Crystal & Case & Method & Remark & Isotropic ⁶⁹Ga hyperfine coupling [MHz] & Principal ⁶⁹Ga hyperfine value (smallest in size) [MHz] & Principal ⁶⁹Ga hyperfine value (middle in size) [MHz] & Principal ⁶⁹Ga hyperfine value (largest in size) [MHz] \\
\hline
amorphous Ga-Zn mixed oxide with a molar Ga-to-Zn ratio of 5:1 & Ga atom (neighbours O at 1.86, 1.87, 1.88 and 1.90 Å; nearest metal Ga at 2.90 Å; 2.06 Å from the defect) at an O vacancy (charge +1; the missing O was bonded to 3 Ga; nearest metals Ga at 1.9 Å, Ga at 2.1 Å, Ga at 2.2 Å, Zn at 2.9 Å and Ga at 3.0 Å) & LAK on r2SCAN geometries & not checked against measurements; a learned potential made the glass; it may ionize in a larger cell; the isotropic part lacks core polarization; this form is never the stable one in HSE06 & 219 & 208 & 211 & 237 \\